At the HSE06 level, CdHgTe2 [Cm] (remark: doubtful: it includes the strain energy of another functional's geometry) shows an energy measured from that of the Cm ordering with an unlike-pair fraction of 39% of 0.806 meV/atom.

According to PBEsol+D3, MgZn2O3 [Cm] (Cm order with 44% unlike pairs) has an energy measured from that of the Cm ordering with an unlike-pair fraction of 39% of -0.860 meV/atom.

According to GFN1-xTB (tight binding), Al$_{2}$GaAs$_{3}$ [No. 8] has an energy measured from that of the Cm ordering with an unlike-pair fraction of 39% of -5.968 meV/atom.

According to PBE, AlGa$_{2}$P$_{3}$ [No. 8] (Cm-ordered, unlike-pair fraction 44%) has an energy measured from that of the Cm ordering with an unlike-pair fraction of 39% of 0.190 meV/atom.